Calculated properties

Compound, Symmetry, System, Method, Result
chalcopyrite CGSe, -, "(110)-plane biaxial strain: +1.6%, cell clamped out of plane", HSE, average nearest-neighbour interatomic distance 2.449 angstrom; shortest Ga nearest-neighbour distance 2.445 angstrom; maximum distance from Ga to its first-shell neighbors 2.453 angstrom
SSe2Sn4Te, I-4m2, cell parameters taken from Pb4SSe2Te, r²SCAN, average nearest-neighbour interatomic distance 3.028 angstrom; Sn-site bond length averaged over the 6 nearest neighbours 3.117 angstrom
MnPd6Zr, P4/mmm, cell parameters taken from TaMnPd6, GGA-PBEsol, average nearest-neighbour interatomic distance 2.727 angstrom; Zr-site bond length averaged over the 12 nearest neighbours 2.760 angstrom
Fe3Al2Si, P-3m1, "+2% biaxial strain in the (0001) plane, other dimensions held", GGA-PBEsol, average nearest-neighbour interatomic distance 2.416 angstrom; shortest Si nearest-neighbour distance 2.428 angstrom; maximum distance from Si to its first-shell neighbors 2.445 angstrom